We ran r²SCAN on the (010) surface of Ca2MgWO6 (space group P21/c) (5.6 Å film) and found that its specific surface energy is 1.31 J/m2.
When Zr4Se7S (space group R3m) is calculated with evGW0@r2SCAN, the computed VBM–CBM gap is 0.78 eV.
When the (110) surface plane of RhPtGe (space group F-43m) (10.1 Å film) is calculated with r²SCAN, the specific surface energy is 1.68 J/m2.
When the (001) surface plane of LaPd2Au (space group Pmma) (13.7 Å film) is calculated with MACE-MPA-0 (machine-learned potential), the specific surface energy is 0.78 J/m2.